When BiAuCa [F-43m] is calculated with hybrid DFT (HSE06), the calculated band gap is 0.0 eV.
When CdPrCsSe3 [Cmcm] is calculated with r2SCAN+rVV10 (remark: 4f levels left out), the calculated band gap is 2.5 eV.
When Ag2TeI6 [Cc] is calculated with hybrid DFT (HSE06), the calculated band gap is 2.0 eV.
When Sn3Br2Cl4 [Amm2] is calculated with hybrid DFT (HSE06), the calculated band gap is 3.4 eV.